First-principles data

Crystal & System & Method & Remark & ε_vert(-1 → -2) − E_VBM(orthorhombic Hf0.5Zr0.5O2) [eV] & E(q = -2, geometry of q = -1) − E(q = -2, relaxed geometry) [eV] & ε_vert(-2 → -1) − E_VBM(orthorhombic Hf0.5Zr0.5O2) [eV] & E(q = -1, geometry of q = -2) − E(q = -1, relaxed geometry) [eV] & Mass-weighted structural difference between the equilibrium geometries in charge states -1 and -2 [amu^½ Å] \\
\hline
missing oxygen atom near the interface of o-Hf0.5Zr0.5O2(100) on a-Al2O3 & 3.3 Å into orthorhombic Hf0.5Zr0.5O2 from interface 1, site bonded to 1 Hf + 2 Zr & HSE & one site in one model; a metastable level; this method missed its lab check & 5.88 & 0.75 & 4.32 & 0.82 & 3.9 \\